* Al2TaNbO8 (Cm): r2SCAN+D3(BJ)-ATM V/N 12 Å3/atom
* Ge2Ga2S5 (P-3m1): DFT-LDA V/N 18 Å3/atom